Computed values

When methoxytrimethylsilane adsorbed on bare (110) face of tungsten (lateral cell area 1.13 nm², under 10 Pa of gas) is calculated with transition-state theory on r2SCAN+rVV10, the log10 of the fractional coverage of physisorbed or chemisorbed intact molecules in equilibrium with the gas at 250 °C, not counting reactions is -4.3. When gaseous CuF(OH)⁻ (singlet, anion of: fluoro(hydroxo)copper) is calculated with ωB97X-D3(BJ), the Hirshfeld charge of the copper atom is 0.08 e, the Hirshfeld charge of the fluorine atom is -0.55 e and the Hirshfeld charge of the hydroxo ligand is -0.53 e. When a Zn atom (with a share of the trapped electrons; neighbours O at 1.91, 2.00 and 2.36 Å; nearest metal Zn at 2.50 Å; 1.67 Å from the defect) at an O vacancy holding one H (charge -1; as H on metal; the missing O was bonded to 1 In, 1 Ga and 2 Zn; nearest metals Zn at 1.7 Å, Zn at 1.8 Å, Ga at 1.8 Å, In at 2.6 Å and Zn at 3.3 Å) in InGaZnO4 (amorphous, quench rate = 270 K/ps) is calculated with HSE06 on r2SCAN geometries (remark: such values missed their lab check; a learned potential made the glass; it may ionize in a larger cell; metals trap two of the electrons, and in HSE06 such forms are almost never as stable as charge +1), the electric quadrupole interaction constant C_Q(⁶⁷Zn) is 33.8 MHz and the EFG tensor asymmetry is 0.77. We ran optB88-vdW//rev-vdW-DF2 on CH3I adsorbed on the Al-terminated Al3Ti(110) surface (remark: the same calculation in rev-vdW-DF2 missed its lab check on binding energies) and found that its adsorption Gibbs free energy ΔG_ads(T, p) at T = 200 °C and p = 10 Pa, harmonic approximation is 0.61 eV, its adsorption Gibbs free energy ΔG_ads(T, p) at T = 300 °C and p = 10 Pa, harmonic approximation is 0.82 eV and its adsorption Gibbs free energy ΔG_ads(T, p) at T = 400 °C and p = 10 Pa, harmonic approximation is 1.03 eV. We ran ωB97M-V/SMD//B3LYP-D4 with no outer waters on the reaction of [Co(H2O)6]²⁺ with H3SiO4⁻ in water to give [Co(H3SiO4)(H2O)5]⁺ and H2O (ligand, in any protonation state: silicate) (remark: this method missed its lab check; the method's mean absolute error on like measurements is 8.1 log units) and found that its log K for binding at 25 °C is 9.4 and its standard reaction free energy ΔG° at 25 °C is -53.6 kJ mol⁻¹. When adsorbed CCHCHCHCHC on Ru(10-11) is calculated with RPBE//rev-vdW-DF2 (remark: the same calculation in rev-vdW-DF2 missed its lab check), the formation energy referenced to gas-phase CH4 and H2 is 6.45 eV. When an O atom (bonded to 2 In and 1 Ga; 3.65 Å from the defect) at interstitial H (charge -1; as a hydroxyl; nearest metals In at 2.6 Å, In at 2.8 Å, In at 2.8 Å, In at 2.9 Å and Ga at 3.0 Å) in amorphous In-Ga-O with In:Ga = 3:1 is calculated with HSE06 on r2SCAN geometries (remark: such values missed their lab check; a learned potential made the glass; the structure isn't a minimum in HSE06; it may ionize in a larger cell; metals trap two of the electrons, and in HSE06 such forms are almost never as stable as charge +1; includes a lasting rearrangement of the glass), the oxygen-17 quadrupolar coupling C_Q is 4.24 MHz. We ran r2SCAN on PBEsol geometries on Al lattice sites left vacant at random in copper dialuminide [I4/mcm, No. 140] (2.9 defects per 100 lattice sites, i.e. 4% of the Al sublattice) and found that its approximate Cu share of the projected DOS at the Fermi level is 56 % and its approximate Al share of the projected DOS at the Fermi level is 44 %. When an O vacancy occupied by two H in amorphous In-Zn oxide with In:Zn = 1:5 (avg. over sites) is calculated with HSE06 (relaxed in HSE06) (remark: a learned potential made the glass; not checked against measurements; a larger cell would probably lower r2SCAN's barrier at most sites), the lowest single-hop energy barrier to rearrangement of two cation-bound H into one cation-bound H and an OH group at net charge 0 is 1.19 eV. When the gas-phase dissociation c-Si5H10⁻ → H9Si5 (SMILES [SiH]1[SiH2][SiH2][SiH2][SiH2]1) + H⁻ (parent molecule: cyclopentasilane) is calculated with ωB97M-V//ωB97X-D3(BJ) (remark: not checked against measurements), the dissociation energy D_0 is 3.16 eV. We ran r2SCAN ΔSCF on r2SCAN+rVV10 geometries on a C atom (in a molecule with no bond to the surface; bonded to 2 C; one of 2 alike) of intact adsorbed 3-hexyne on amorphous SiO2 surface with OH at an areal density of 4.1 nm⁻² (adsorbate coverage of 0.69 per nm²) (remark: its lab check passed, but had no case like this; one small patch, and a learned potential made the glass; the surface is metastable, as it has a lower form) and found that its C 1s core ionization energy (relative to the vacuum level of the surface with no adsorbate, calibrated using one experimental peak) is 290.36 eV. When w-Ga0.75Sc0.25N:Gd with Gd at 2.08% of cation sites (zero pressure, one Ga35Sc12GdN48 SQS) is calculated with r2SCAN meta-GGA (remark: not checked against measurements), the vL along c at constant D is 7.19 km s⁻¹.